We ran RPBE//r²SCAN+rVV10 on the reaction 1/2 Cl2(g) → Cl(surface) on initially clean Cu(110) after adsorption of 2.8 Cl atoms per nm² (surface area of 0.72 nm² per cell) (remark: r2SCAN+rVV10 missed its lab check) and found that its mean reaction energy between zero coverage and this coverage is -1.84 eV and its coverage-averaged reaction energy, 1.4 nm⁻² → this coverage is -1.83 eV.

When the reaction H(surface) + 1/2 Br2(g) → Br(surface) + 1/2 H2(g) on H-capped Si(100)-(2×1) dimer surface, one H per dimer atom, after Br substitution of 6.8 H per square nanometre (surface area of 1.18 nm² per cell) is calculated with HSE06//r²SCAN+rVV10 (remark: r2SCAN+rVV10 missed its lab check on metals), the mean reaction energy between zero coverage and this coverage is -1.17 eV.

We ran rev-vdW-DF2//r²SCAN+rVV10 on the reaction HF(g) → HF(surface, split or whole) on hydroxylated monoclinic ZrO2(-111), with 4.5 bridging OH per nm², after adsorbing 0.8 HF per nm² (1.33 nm² cell) (remark: not checked against measurements; a rebuilt layer, which a real surface needn't reach) and found that its mean reaction energy between zero coverage and this coverage is -1.64 eV.

We ran RPBE//r²SCAN+rVV10 on the reaction HF(g) → HF(surface, split or whole) on rearranged bare β-Ga2O3(010) after HF adsorption to a coverage of 5.1 nm⁻² (surface area of 1.37 nm² per cell) (remark: not checked against measurements; a rebuilt layer, which a real surface needn't reach) and found that its mean reaction energy between zero coverage and this coverage is -1.24 eV and its coverage-averaged reaction energy, 2.9 nm⁻² → this coverage is -0.95 eV.

When the reaction Cl(g) → Cl(surface) on initially bare Mo(100), after adsorbing 5.1 Cl per nm² (0.79 nm² cell) is calculated with RPBE//r²SCAN+rVV10 (remark: r2SCAN+rVV10 missed its lab check; a rebuilt layer, which a real surface needn't reach; r2SCAN+rVV10's magnetism here may be an artefact), the mean reaction energy between zero coverage and this coverage is -4.13 eV.

When the reaction 1/2 Cl2(g) → Cl(surface) on TiN(111), with a full layer of O in the places of the next N, after adsorbing 6.5 Cl per nm² (surface area of 0.93 nm² per cell) is calculated with r²SCAN+rVV10 (remark: not checked against measurements; a rebuilt layer, which a real surface needn't reach), the mean reaction energy between zero coverage and this coverage is -1.71 eV and the coverage-averaged reaction energy, 3.2 nm⁻² → this coverage is -1.25 eV.

We ran HSE06//r²SCAN+rVV10 on the reaction O(surface) + 2 HF(g) → 2 F(surface) + H2O(g) on fluorinated MgO(111), with 13.1 bridging F per nm², after replacing 6.6 O per nm² by 2 F each (0.92 nm² cell) (remark: not checked against measurements; a rebuilt layer, which a real surface needn't reach) and found that its mean reaction energy between zero coverage and this coverage is -1.67 eV and its coverage-averaged reaction energy, 4.4 nm⁻² → this coverage is -1.94 eV.

When the reaction O(surface) + F2(g) → 2 F(surface) + 1/2 O2(g) on initially bare wurtzite ZnO(10-10), after replacing 8.9 O per nm² by 2 F each (1.34 nm² cell) is calculated with rev-vdW-DF2//r²SCAN+rVV10 (remark: not checked against measurements), the mean reaction energy between zero coverage and this coverage is -4.27 eV.

When the reaction O(g) → O(surface) on O-modified H:Si0.5Ge0.5(100)-(2×1) (0.8 O adsorbed per nm², initially one H per dimer atom) (surface area of 1.23 nm² per cell) is calculated with HSE06//r²SCAN+rVV10 (remark: r2SCAN+rVV10 missed its lab check on metals; a rebuilt layer, which a real surface needn't reach; one random arrangement of the alloy), the mean reaction energy between zero coverage and this coverage is -6.12 eV.

We ran RPBE//r²SCAN+rVV10 on the reaction 1/2 Cl2(g) → Cl(surface) on Cl adsorbed on clean InP(110), coverage 5.4 nm⁻² (surface area of 1.47 nm² per cell) (remark: r2SCAN+rVV10 missed its lab check on metals; a rebuilt layer, which a real surface needn't reach) and found that its mean reaction energy between zero coverage and this coverage is -1.51 eV and its coverage-averaged reaction energy, 4.1 nm⁻² → this coverage is -1.31 eV.

We ran r²SCAN+rVV10 on the reaction 1/2 F2(g) → F(surface) on initially clean Ge(100)-p(2×2) with buckled dimers after adsorption of 3.1 F atoms per nm² (surface area of 1.28 nm² per cell) (remark: this method missed its lab check on metals) and found that its mean reaction energy between zero coverage and this coverage is -3.78 eV and its coverage-averaged reaction energy, 1.6 nm⁻² → this coverage is -3.75 eV.

We ran RPBE//r²SCAN+rVV10 on the reaction HCl(g) → Cl(surface) + 1/2 H2(g) on initially clean Al(111) after adsorption of 14.5 Cl atoms per nm² (surface area of 0.83 nm² per cell) (remark: r2SCAN+rVV10 missed its lab check; a rebuilt layer, which a real surface needn't reach) and found that its mean reaction energy between zero coverage and this coverage is -0.94 eV.

We ran r²SCAN+rVV10 on the reaction HF(g) → HF(surface, split or whole) on initially bare bixbyite In2O3(111), after adsorbing 5.1 HF per nm² (1.78 nm² cell) (remark: not checked against measurements; a rebuilt layer, which a real surface needn't reach) and found that its mean reaction energy between zero coverage and this coverage is -1.61 eV and its coverage-averaged reaction energy, 3.4 nm⁻² → this coverage is -1.37 eV.

When the reaction NH2(surface) + 1/2 Cl2(g) → Cl(surface) + 1/2 N2(g) + H2(g) on AlN(10-10), with one NH2 on each top Al and one H on each top N, after replacing 6.5 NH2 per nm² by Cl (surface area of 0.93 nm² per cell) is calculated with HSE06//r²SCAN+rVV10 (remark: not checked against measurements), the mean reaction energy between zero coverage and this coverage is -0.67 eV.

When the reaction H(g) → H(surface) on initially clean Pd(111) after adsorption of 3.8 H atoms per nm² (surface area of 0.79 nm² per cell) is calculated with r²SCAN+rVV10 (remark: this method missed its lab check; its electronic state is in doubt; r2SCAN+rVV10's magnetism here may be an artefact), the mean reaction energy between zero coverage and this coverage is -2.97 eV.

We ran HSE06//r²SCAN+rVV10 on the reaction N(surface) + 3/2 F2(g) → 3 F(surface) + 1/2 N2(g) on initially bare β-Si3N4(10-10), after replacing 0.8 N per nm² by 3 F each (1.32 nm² cell) (remark: not checked against measurements; a rebuilt layer, which a real surface needn't reach) and found that its mean reaction energy between zero coverage and this coverage is -16.35 eV.

We ran RPBE//r²SCAN+rVV10 on the reaction HF(g) → F(surface) + 1/2 H2(g) on O-precovered Ru(0001) (θ_O = 0.25 ML, hcp hollows, 2×2) with F adsorbed at 4.0 atoms/nm² (surface area of 1.01 nm² per cell) (remark: r2SCAN+rVV10 missed its lab check) and found that its mean reaction energy between zero coverage and this coverage is 0.04 eV.

When the reaction HCl(g) → HCl(surface, split or whole) on previously adsorbate-free (10-10) face of GaN loaded with 1.0 HCl per square nanometer (surface area of 0.99 nm² per cell) is calculated with r²SCAN+rVV10 (remark: not checked against measurements), the mean reaction energy between zero coverage and this coverage is -3.15 eV.

We ran RPBE//r²SCAN+rVV10 on the reaction HF(g) → HF(surface, split or whole) on initially clean rutile TiO2(110) with 3.5 adsorbed HF molecules per nm² (surface area of 1.15 nm² per cell) (remark: not checked against measurements; a rebuilt layer, which a real surface needn't reach; sensitive to the slab's thickness) and found that its mean reaction energy between zero coverage and this coverage is -0.92 eV and its coverage-averaged reaction energy, 2.6 nm⁻² → this coverage is -0.84 eV.

We ran r²SCAN+rVV10 on the reaction HF(g) → F(surface) + 1/2 H2(g) on F adsorbed on clean NiAl(110), coverage 1.1 nm⁻² (surface area of 0.92 nm² per cell) (remark: this method missed its lab check) and found that its mean reaction energy between zero coverage and this coverage is -0.98 eV.

We ran rev-vdW-DF2//r²SCAN+rVV10 on the reaction OH(surface) + HBr(g) → Br(surface) + H2O(g) on rearranged form of amorphous Al2O3 with OH, after replacing 0.9 OH per nm² by Br (1.11 nm² cell) (remark: not checked against measurements; one patch of a glass that a learned potential made) and found that its mean reaction energy between zero coverage and this coverage is -0.31 eV.

We ran r²SCAN+rVV10 on the reaction O(surface) + F2(g) → 2 F(surface) + 1/2 O2(g) on fluorinated rutile SnO2(110), with 4.7 terminal F and 4.7 bridging F per nm², after replacing 0.8 O per nm² by 2 F each (1.29 nm² cell) (remark: not checked against measurements; a rebuilt layer, which a real surface needn't reach; sensitive to the slab's thickness) and found that its mean reaction energy between zero coverage and this coverage is -2.98 eV.

When the reaction HF(g) → HF(surface, split or whole) on F-bearing a-SiO2 + 1.4 HF(ads)/nm² in a rearranged geometry (surface area of 1.45 nm² per cell) is calculated with HSE06//r²SCAN+rVV10 (remark: not checked against measurements; a rebuilt layer, which a real surface needn't reach; one patch of a glass that a learned potential made), the mean reaction energy between zero coverage and this coverage is -0.78 eV and the coverage-averaged reaction energy, 0.7 nm⁻² → this coverage is -0.61 eV.

When the reaction 1/2 H2(g) → H(surface) on initially clean Ir(100) after adsorption of 27.2 H atoms per nm² (surface area of 1.18 nm² per cell) is calculated with rev-vdW-DF2//r²SCAN+rVV10 (remark: r2SCAN+rVV10 missed its lab check), the mean reaction energy between zero coverage and this coverage is -0.44 eV and the coverage-averaged reaction energy, 20.4 nm⁻² → this coverage is -0.09 eV.